Simulation summary

rev-vdW-DF2 predicts that NiCp(NO) adsorbed on Ni-terminated δ-Ni2Si(100) (axes b < a < c) precovered with 7.6 H per nm² (1.05 nm² cell) (remark: the layer rearranges into a higher form than its reference, and a lower one may exist) has an intramolecular Ni–N bond length of the adsorbed species of 1.84 Å and an intramolecular N–O bond length of the adsorbed species of 1.19 Å.